DFT results

[r2SCAN + Boltzmann transport with a constant relaxation time] BaPd2P2 in P4/mmm, No. 123, geometry optimized at the r²SCAN level (remark: this method missed its lab check on Hall coefficients for a constant mean free path; so anisotropic that a polycrystal's value can lie far from the mean): weak-field ordinary Hall coefficient at 295 K with the magnetic field along the a axis = 3.76 ×10⁻¹⁰ m³/C, weak-field ordinary Hall constant at 295 K for a c-axis field (positive if hole-like) = -1.51 ×10⁻¹⁰ m³/C, direction-averaged ordinary low-field Hall coefficient RH at 295 K (negative for electrons) = 2.00 ×10⁻¹⁰ m³/C
[r2SCAN molecular dynamics] Si3N4, recoiling N atom, β-Si3N4 structure, on a threefold axis, bonded to 3 Si, 182-atom cell at 0 K, kicked along [-0.81 1 -0.19 -0.42], 18° from pointing at a bonded neighbour, on a line that passes 0.6 Å from the Si atom 1.6 Å ahead, one trajectory after a recoil of 32.6 eV: recoil atom displacement after 291.49 fs = 3.00 Å
[ωB97M-V/SMD//B3LYP-D4] Ge–Si hydrolysis (cluster: Ge(SiH3)(OH)2-SiH3, model for: SiGe, reagent and solvent: water), model with 3 extra explicit waters, reacting associatively in pure water (remark: this method missed its lab check): electronic energy of the reactant complex relative to the isolated reactants = -41.1 kJ mol⁻¹, relative electronic energy of TS1 (Ge–O formation and 2 H transfers, separated reactants taken as zero) = 52.6 kJ mol⁻¹, Eel(INT1, adduct) − Eel(separated reactants) = 46.3 kJ mol⁻¹, electronic energy of the germanium–silicon bond cleavage transition state (TS2) referenced to the infinitely separated reactants = 109.7 kJ mol⁻¹, electronic energy ΔE of intermediate 2 (after bond scission, with a new group bound to the centre) referenced to the free reactants = 105.5 kJ mol⁻¹, third transition-state electronic energy for 2 hydrogen transfers, referenced to infinitely separated reactants = 116.9 kJ mol⁻¹
[PBEsol ΔSCF on r2SCAN+rVV10 geometries] adsorbate-free Si(100) with buckled Si-Si dimers in a p(2×2) arrangement, surface Si atom (bonded to 3 Si, and to B of the adsorbate; 0.2 Å below the adsorbate-free surface's top heavy atom) beside reacted BMe3 (split into C2H6B (on Si) and CH3 (on Si)), adsorbed at an areal density of 0.85/nm² (remark: its lab check passed, but had no case like this; other products may be lower): silicon 2p3/2 ionisation energy referred to the adsorbate-free surface's vacuum level after calibration against a single measured line = 104.22 eV, Si 2p3/2 chemical shift referenced to the substrate's own Si 2p3/2 line = -0.12 eV
[HSE06 hybrid DFT] 2H-AlN, H_i-Zn_Al associate, lowest-energy configuration for each charge state (remark: not checked against measurements): relaxation volume ΔV_rel of the 0 charge state = 8.3 Å3, biaxial strain coefficient of the formation energy, (001) plane, tensile strain positive, charge state q = 0 = -114 meV/%, strain coefficient of the formation energy for uniaxial stress along [100], tension positive, charge state q = 0 = -41 meV/%
[HISS] nitrogen incorporated in place of oxygen in an amorphous oxide of In, Ga and Zn in the atomic ratio 2:2:1, O site originally coordinated by two Ga at 1.82 and 1.86 Å and one Zn at 1.95 Å (remark: a learned potential made the glass; not checked against measurements, and a related check on crystals missed; a single hole may be bound too weakly; one site in one model): correlation energy U = 1.25 eV
[CCSD(T)//ωB97X-D3(BJ)] gas-phase abstraction from SiH3Cl by atomic hydrogen to form SiH3 and HCl (remark: the same calculation in ωB97M-V missed its lab check on activation energies; a lower saddle may exist): doublet TS enthalpy relative to isolated reactants (T = 298 K) = 82.2 kJ mol⁻¹
[transition-state theory on ωB97M-V//r2SCAN+rVV10] non-crystalline SiO2 with 4.1 surface OH groups per square nanometer, reaction O-H* + Hf(NMe2)4 → O-Hf(NMe2)3* + HNMe2 (Hf(NMe2)4 = tetrakis(dimethylamido)hafnium) at a full inhibitor layer of bis(dimethylamino)dimethylsilane (bound by SiMe2(NMe2)2 + H* → SiC4H12N* + C2H7N; 2.1 per nm²), less one molecule per cell,, 1.45 nm² periodic slab, gas held at 10 Pa (remark: not checked against measurements; from a constrained structure, not a true saddle; one patch of a glass that a learned potential made; the reference layer relaxed to a lower form; the slab has a lower form; with estimated vibrations): log10(net TOF / s⁻¹) at 150 °C, without competing reactions = 2.4, log10(net TOF / s⁻¹) at 250 °C, without competing reactions = 0.9, log10(net TOF / s⁻¹) at 350 °C, without competing reactions = -0.1
[ωB97M-V//ωB97X-D3(BJ)] the gas-phase dissociative electron attachment e⁻ + ZrCl3(NHtBu) → ZrCl3 + NHtBu⁻ (remark: not checked against measurements): thermochemical threshold Eth(0 K) = 3.41 eV
[r2SCAN meta-GGA] InGaZnO4 (amorphous, low density, 5.24 g/cm³), In atom (bonded to 5 O; 3.95 Å from the defect) at interstitial H (charge +1; as a hydroxyl; nearest metals Ga at 2.4 Å, Ga at 2.5 Å, Ga at 2.5 Å, Ga at 2.6 Å and Zn at 2.8 Å) (remark: not checked against measurements; a learned potential made the glass; without the cell's charged background, about 0.2 eV higher per unit of positive charge; with the core hole its sign may differ): In 1s BE shift (initial state only) vs. mean In BE of the defect-free film = -0.30 eV, defect-induced initial-state shift in the In 1s binding energy of the same atom = 0.06 eV
[r2SCAN+rVV10//rev-vdW-DF2] the reaction MoO2F* → MoO2* + F* on Mo(110) precovered with 7.1 C per nm², 1.12 nm² cell (remark: the same calculation in rev-vdW-DF2 missed its lab check on clean surfaces' barriers; the surface itself rearranges; the layer rearranges into a higher form than its reference, and a lower one may exist; the layer has a lower arrangement that the search missed; the barrier may be too high, as the path starts above the reactants' lowest state; the search may have missed a lower arrangement of the layer; may include a further rebuilding of the surface; DFT didn't follow the whole path): reverse activation energy relative to the separately adsorbed products = 1.52 eV
[r2SCAN on r2SCAN+rVV10 geometries] amorphous phase of Al2O3, reaction Al-O + H2 → Al-H + H-O of one molecule with one Al-O bond, lowest value found among bonds of this type (remark: barely checked against measurements; a learned potential made the glass; probably about 0.2 eV too low, to judge by coupled cluster on molecules; the search is unsure in glasses with a metal; includes a lasting rearrangement of the glass): E(TS) − E(free molecule) − E(empty glass) = 0.66 eV
[r2SCAN+rVV10] Ir(111) surface with a 1/4 ML (2×2) oxygen overlayer in fcc hollow sites, surface Ir atom (bonded to 9 Ir, and to C of the adsorbate; 1.0 Å below the adsorbate-free surface's top heavy atom) beside intact adsorbed Mo(CO)6, adsorbed at an areal density of 0.98/nm² (remark: partly dissociated, with a bond stretched by over 18%; at best metastable, as a reacted form is lower; a bond of the surface opens): min. Ir-Ir bond distance = 2.72 Å, largest bond length d(Ir–Ir) = 2.89 Å, interatomic distance of the Ir-C bond (substrate to adsorbate) = 1.80 Å
[scalar-relativistic r2SCAN] an isolated pair of neutral Al and Rb atoms, lowest electronic state found, positive if the Rb end is positive: μ(R = 1.1 Å) = 5.81 D, μ(R = 1.2 Å) = 5.85 D, μ(R = 1.3 Å) = 6.02 D, μ(R = 1.4 Å) = 6.26 D, μ(R = 1.5 Å) = 6.52 D, μ(R = 1.6 Å) = 6.76 D
[rev-vdW-DF2] HCOOH adsorbed on Rh(211) precovered with 1.7 hfac per nm², 1.78 nm² cell, hfac: hexafluoroacetylacetonate (remark: this method missed its lab check on clean surfaces; the search may have missed a lower arrangement of the layer): E_ads (negative if bound) = -1.13 eV
[LAK + Boltzmann transport with a constant mean free path] alpha-Ga, geometry optimized at the r²SCAN level, axis convention a < c < b (remark: not checked against measurements): transverse ordinary magnetoresistance Δρ/ρ0 (three-axis mean, B × mean free path = 100 T·nm) = 4.2 %, transverse ordinary magnetoresistance Δρ/ρ0 (three-axis mean, B × mean free path = 1000 T·nm) = 72 %, longitudinal orbital MR (three-axis average, field × mean free path = 100 T nm) = 1.6 %, longitudinal orbital MR (three-axis average, field × mean free path = 1000 T nm) = 28 %
[DD-r2SCAN] monoclinic HfO2 in P2_1/c, No. 14, F_O defect, O site with Hf coordination number 3 and average bond distance 2.08 Å, supercell moment 1 μB for charge 0, 0 μB for charge -1 (remark: a lower electronic state was found; the host also self-traps holes; such values missed their lab check): vertical transition energy for radiative hole capture, initial charge state -1 = 5.36 eV
[r2SCAN+rVV10] perovskite cell of 8 SrTiO3 units with 4 of its strontium atoms replaced by barium, one quasi-random cell, (001) film at -1% biaxial strain, space group P42mc (remark: not checked against measurements; for one orientation of the dopants): ⟨Sr–X⟩ bond length = 2.753 Å, shortest nearest-neighbour bond length at Sr sites = 2.682 Å, effective co-ordination number of strontium = 11.7, largest strontium shift from the ideal position = 0.12 Å, ⟨Ba–X⟩ bond length = 2.809 Å, shortest nearest-neighbour bond length at Ba sites = 2.744 Å
[r2SCAN meta-GGA] PdAl2 in Fm-3m, No. 225 (remark: not checked against measurements): PDOS_Pd-s(EF)/ΣPDOS(EF) = 2 %, Pd p contribution to the projected density of states at the Fermi level = 4 %, Pd d contribution to the projected density of states at the Fermi level = 15 %, PDOS_Al-s(EF)/ΣPDOS(EF) = 9 %, Al p contribution to the projected density of states at the Fermi level = 69 %, Al d contribution to the projected density of states at the Fermi level = 1 %
[transition-state theory on r2SCAN+rVV10] bare Ru(0001), reaction Hf(NMe2)4 → C8H23HfN4* + H* (by C-H scission; Hf(NMe2)4 = tetrakis(dimethylamido)hafnium) at a full inhibitor layer of isopropanol (bound by iPrOH → C3H7O* + ½ H2; 3.8 per nm²), less one molecule per cell,, 1.57 nm² cell, gas at 10 Pa (remark: not checked against measurements; the inhibitors move aside, over an unknown barrier; with estimated vibrations): Arrhenius activation energy for reaction from the adsorbed state (250 °C) = 0.71 eV, log10 of the frequency factor for reaction of the adsorbed molecule in s⁻¹ at 250 °C = 13.1, decadic logarithm of the rate coefficient in s⁻¹ for reaction out of the adsorbed state at 250 °C = 6.3, log10 of the reactive sticking coefficient at 250 °C = -5.1
[LAK on r2SCAN geometries] amorphous In-Zn oxide (In:Zn = 2:1), O atom (bonded to 3 In and 1 Zn; 3.57 Å from the defect) at an O vacancy (charge 0; the missing O was bonded to 3 In; nearest metals In at 1.7 Å, In at 1.8 Å, In at 2.8 Å, In at 3.3 Å and In at 3.7 Å) (remark: such values missed their lab check; a learned potential made the glass): ¹⁷O quadrupolar coupling constant C_Q = 2.38 MHz
[RPBE + defect scattering theory] RhAl in Pm-3m, Al vacancy (remark: not checked against measurements; may not be converged with the cell's size): residual resistivity per atomic percent in the dilute limit = 4.57 μΩ cm per at.%
[r2SCAN+rVV10] otherwise clean Si(001)-2×1, with its top layer of Ge, reaction GeH2* → GeH* + H* (decomposition of an adsorbed fragment; the group's H moves to a surface Ge atom that is bonded to its site) bridging neighbouring atoms of two dimers in one row (Ge and Ge), 2.36 nm² cell (remark: this method missed its lab check on barriers; a lower path may exist; the reference surface relaxed to a lower form): Ea = 1.02 eV, reverse activation barrier Ea(rev) = 1.01 eV
[ωB97M-V//ωB97X-D3(BJ)] neutral loss of NH2 on electron ionization of gaseous WCl4(NH2) (products: WCl4⁺ + NH2 + 2 e⁻) (remark: not checked against measurements): thermochemical threshold Eth(0 K) = 11.30 eV
[DFT-LDA] a (001) superlattice of rutile TiO2 and ZrO2, 2 and 1 cation planes in turn, stress-free, space group Cmcm, the ideal rutile cell's axes a ≤ b (remark: the same calculation in r2SCAN+rVV10 missed its lab check; the rutile cell can't hold a distortion that may lower it; undoped rutile TiO2 comes out much too soft): frequency of the soft mode polarized along a = 52 1/cm, b-axis soft-mode frequency = 52 1/cm, polar soft-mode frequency ωSM along c = 199 1/cm, proportion of the ionic dielectric response along a arising from the soft phonon = 0.30, soft-mode dielectric strength normalised to the sum over all polar phonons (E ∥ b) = 0.30, soft-mode fraction of the ionic dielectric constant along c = 0.96
[B2GP-PLYP-D3(BJ)//ωB97X-D3(BJ)] the gas-phase dissociative ionization e⁻ + ZnCl(StBu) → Zn(StBu) + Cl⁺ + 2 e⁻ (remark: not checked against measurements): thermochemical threshold Eth(0 K) = 17.33 eV
[ωB97M-V//ωB97X-D3(BJ)] gas-phase reaction SiFCl2⁻ → SiFCl⁻ + Cl (remark: not checked against measurements): E_diss at 0 K = 4.86 eV
[ωB97M-V//ωB97X-D3(BJ)] neutral loss of PH3 on electron ionization of gaseous InCl3(PH3) (products: InCl3⁺ + PH3 + 2 e⁻) (remark: not checked against measurements): thermochemical threshold Eth(0 K) = 11.68 eV
[r2SCAN+rVV10] Sc,F-codoped polar orthorhombic Hf0.5Zr0.5O2 (Pca2₁) with Sc on 6.25% of cation sites and F on 3.12% of anion sites, zero stress, one Hf15Zr15Sc2O62F2 SQS supercell, coherent switching, oxygen moving across the cation planes, Pbcm pathway (remark: this method missed its lab check; real films switch at far lower fields): intrinsic switching field from the maximum slope of the energy path, forward = 15.0 MV/cm, Ec (intrinsic, max. path slope, backward) = 15.0 MV/cm
[HSE06 on r2SCAN+rVV10 geometries] vacuum-separated ZrO2 (100) slab containing 5 cation planes and constructed from the antipolar orthorhombic structure (space group Pbca), indices defined for lattice constants 10.1, 5.3, 5.1 Å, nothing adsorbed (remark: not checked against measurements): ΔE_bulk of the parent phase relative to the m-phase (P21/c) = 55.1 meV per cation
[r2SCAN-D4//ωB97X-D3(BJ)] gas-phase ligand exchange Rh(CH2CHCHCH2)Cp + AlH3 → RhH(CH2CHCHCH2) + AlH2Cp (remark: not checked against measurements): molar reaction enthalpy ΔrH at T = 298 K = 154.7 kJ mol⁻¹
[r2SCAN meta-GGA] amorphous Al2O3 between TiN(001) electrodes with 5.2 more O per nm², N atom (bonded to 1 N at 1.35 Å and 3 Ti at 1.94 to 2.20 Å; bonded to the added N; in the electrode's outer plane) at interstitial N (1.0 Å outside the electrode's outer plane) in a stack (remark: one small model of the interface; the stack has a lower, rebuilt form; includes a wider rearrangement of the stack; atoms move off their sites): q_Bader(N) in the ground state = -1.03 e